Simulation summary

Sc2TiSnO6 [P-3] | PET-MAD, harmonic, on a structure that the potential relaxed and DFT didn't | lowest optical phonon at Γ (negative if imaginary) by a learned potential: 67 cm⁻¹ | highest phonon at Γ without the LO shift by a learned potential: 720 cm⁻¹ | lowest phonon among the waves that double the cell (negative if imaginary) by a learned potential: 5 cm⁻¹ | most imaginary phonon (negative, or 0 if there is none) by a learned potential: 0 cm⁻¹ | top of the phonon spectrum by a learned potential: 722 cm⁻¹ | mean phonon frequency by a learned potential: 351 cm⁻¹
strontium iron antimonide SrFe6Sb [P-1] | PET-OMat, harmonic, on a structure that the potential relaxed and DFT didn't | lowest optical phonon at Γ (negative if imaginary) by a learned potential: 15 cm⁻¹ | highest phonon at Γ without the LO shift by a learned potential: 294 cm⁻¹ | lowest phonon among the waves that double the cell (negative if imaginary) by a learned potential: 6 cm⁻¹ | most imaginary phonon (negative, or 0 if there is none) by a learned potential: 0 cm⁻¹ | top of the phonon spectrum by a learned potential: 302 cm⁻¹ | mean phonon frequency by a learned potential: 184 cm⁻¹
gadolinium zinc oxide Gd2Zn2O5 [Pm] | PET-OMat, harmonic, on a structure that the potential relaxed and DFT didn't | lowest optical phonon at Γ (negative if imaginary) by a learned potential: 23 cm⁻¹ | highest phonon at Γ without the LO shift by a learned potential: 585 cm⁻¹ | lowest phonon among the waves that double the cell (negative if imaginary) by a learned potential: 11 cm⁻¹ | most imaginary phonon (negative, or 0 if there is none) by a learned potential: 0 cm⁻¹ | top of the phonon spectrum by a learned potential: 592 cm⁻¹ | mean phonon frequency by a learned potential: 278 cm⁻¹
intermetallic Ca2MoCu [Immm] | PET-OMat, harmonic, on a structure that the potential relaxed and DFT didn't | lowest optical phonon at Γ (negative if imaginary) by a learned potential: 6 cm⁻¹ | highest phonon at Γ without the LO shift by a learned potential: 278 cm⁻¹ | lowest phonon among the waves that double the cell (negative if imaginary) by a learned potential: -69 cm⁻¹ | most imaginary phonon (negative, or 0 if there is none) by a learned potential: -69 cm⁻¹ | top of the phonon spectrum by a learned potential: 278 cm⁻¹
Sc3Se5 [P-1] | PET-MAD, harmonic, on a structure that the potential relaxed and DFT didn't | lowest optical phonon at Γ (negative if imaginary) by a learned potential: 22 cm⁻¹ | highest phonon at Γ without the LO shift by a learned potential: 302 cm⁻¹ | lowest phonon among the waves that double the cell (negative if imaginary) by a learned potential: 11 cm⁻¹ | most imaginary phonon (negative, or 0 if there is none) by a learned potential: 0 cm⁻¹ | top of the phonon spectrum by a learned potential: 313 cm⁻¹ | mean phonon frequency by a learned potential: 157 cm⁻¹
gallium nitride Ga3N2 [P3m1] | PET-MAD, harmonic, on a structure that the potential relaxed and DFT didn't | lowest optical phonon at Γ (negative if imaginary) by a learned potential: 8 cm⁻¹ | highest phonon at Γ without the LO shift by a learned potential: 710 cm⁻¹ | lowest phonon among the waves that double the cell (negative if imaginary) by a learned potential: -70 cm⁻¹ | most imaginary phonon (negative, or 0 if there is none) by a learned potential: -70 cm⁻¹ | top of the phonon spectrum by a learned potential: 718 cm⁻¹
barium strontium zirconium oxide BaSrZrO4 [P-421m] | PET-MAD, harmonic, on a structure that the potential relaxed and DFT didn't | lowest optical phonon at Γ (negative if imaginary) by a learned potential: 62 cm⁻¹ | highest phonon at Γ without the LO shift by a learned potential: 776 cm⁻¹ | lowest phonon among the waves that double the cell (negative if imaginary) by a learned potential: 38 cm⁻¹ | most imaginary phonon (negative, or 0 if there is none) by a learned potential: 0 cm⁻¹ | top of the phonon spectrum by a learned potential: 778 cm⁻¹ | mean phonon frequency by a learned potential: 263 cm⁻¹
gallium titanium oxide GaTiO3 [Pnnm] | PET-MAD, harmonic, on a structure that the potential relaxed and DFT didn't | lowest optical phonon at Γ (negative if imaginary) by a learned potential: -61 cm⁻¹ | highest phonon at Γ without the LO shift by a learned potential: 770 cm⁻¹ | lowest phonon among the waves that double the cell (negative if imaginary) by a learned potential: -60 cm⁻¹ | most imaginary phonon (negative, or 0 if there is none) by a learned potential: -61 cm⁻¹ | top of the phonon spectrum by a learned potential: 802 cm⁻¹
AuCAs [Pm] | PET-MAD, harmonic, on a structure that the potential relaxed and DFT didn't | lowest optical phonon at Γ (negative if imaginary) by a learned potential: -6 cm⁻¹ | highest phonon at Γ without the LO shift by a learned potential: 1536 cm⁻¹ | lowest phonon among the waves that double the cell (negative if imaginary) by a learned potential: -6 cm⁻¹ | top of the phonon spectrum by a learned potential: 1610 cm⁻¹
Zr2GeN4 [Pnma] | PET-MAD, harmonic, on a structure that the potential relaxed and DFT didn't | lowest optical phonon at Γ (negative if imaginary) by a learned potential: 23 cm⁻¹ | highest phonon at Γ without the LO shift by a learned potential: 845 cm⁻¹ | lowest phonon among the waves that double the cell (negative if imaginary) by a learned potential: 51 cm⁻¹ | most imaginary phonon (negative, or 0 if there is none) by a learned potential: 0 cm⁻¹ | top of the phonon spectrum by a learned potential: 889 cm⁻¹ | mean phonon frequency by a learned potential: 396 cm⁻¹
Ca4SiO2 [C2/m] | PET-MAD, harmonic, on a structure that the potential relaxed and DFT didn't | lowest optical phonon at Γ (negative if imaginary) by a learned potential: 5 cm⁻¹ | highest phonon at Γ without the LO shift by a learned potential: 537 cm⁻¹ | lowest phonon among the waves that double the cell (negative if imaginary) by a learned potential: -51 cm⁻¹ | most imaginary phonon (negative, or 0 if there is none) by a learned potential: -51 cm⁻¹ | top of the phonon spectrum by a learned potential: 539 cm⁻¹
intermetallic HfMnSn2 [Pbam] | PET-OMat, harmonic, on a structure that the potential relaxed and DFT didn't | lowest optical phonon at Γ (negative if imaginary) by a learned potential: 30 cm⁻¹ | highest phonon at Γ without the LO shift by a learned potential: 242 cm⁻¹ | lowest phonon among the waves that double the cell (negative if imaginary) by a learned potential: 27 cm⁻¹ | most imaginary phonon (negative, or 0 if there is none) by a learned potential: 0 cm⁻¹ | top of the phonon spectrum by a learned potential: 243 cm⁻¹ | mean phonon frequency by a learned potential: 132 cm⁻¹
strontium lanthanum tungsten nitride Sr3LaWN5 [P21/c] | PET-MAD, harmonic, on a structure that the potential relaxed and DFT didn't | lowest optical phonon at Γ (negative if imaginary) by a learned potential: 22 cm⁻¹ | highest phonon at Γ without the LO shift by a learned potential: 871 cm⁻¹ | lowest phonon among the waves that double the cell (negative if imaginary) by a learned potential: -6 cm⁻¹ | top of the phonon spectrum by a learned potential: 872 cm⁻¹
FeP3N6 [Ibam] | PET-OMat, harmonic, on a structure that the potential relaxed and DFT didn't | lowest optical phonon at Γ (negative if imaginary) by a learned potential: 108 cm⁻¹ | highest phonon at Γ without the LO shift by a learned potential: 1091 cm⁻¹ | lowest phonon among the waves that double the cell (negative if imaginary) by a learned potential: 114 cm⁻¹ | most imaginary phonon (negative, or 0 if there is none) by a learned potential: 0 cm⁻¹ | top of the phonon spectrum by a learned potential: 1091 cm⁻¹ | mean phonon frequency by a learned potential: 572 cm⁻¹
intermetallic MnInAl2 [P4/nmm] | PET-OMat, harmonic, on a structure that the potential relaxed and DFT didn't | lowest optical phonon at Γ (negative if imaginary) by a learned potential: 3 cm⁻¹ | highest phonon at Γ without the LO shift by a learned potential: 377 cm⁻¹ | lowest phonon among the waves that double the cell (negative if imaginary) by a learned potential: 1 cm⁻¹ | most imaginary phonon (negative, or 0 if there is none) by a learned potential: 0 cm⁻¹ | top of the phonon spectrum by a learned potential: 404 cm⁻¹ | mean phonon frequency by a learned potential: 196 cm⁻¹
barium aluminum zirconium oxide BaAl2ZrO6 [P-1] | PET-MAD, harmonic, on a structure that the potential relaxed and DFT didn't | lowest optical phonon at Γ (negative if imaginary) by a learned potential: 56 cm⁻¹ | highest phonon at Γ without the LO shift by a learned potential: 907 cm⁻¹ | lowest phonon among the waves that double the cell (negative if imaginary) by a learned potential: 51 cm⁻¹ | most imaginary phonon (negative, or 0 if there is none) by a learned potential: 0 cm⁻¹ | top of the phonon spectrum by a learned potential: 959 cm⁻¹ | mean phonon frequency by a learned potential: 393 cm⁻¹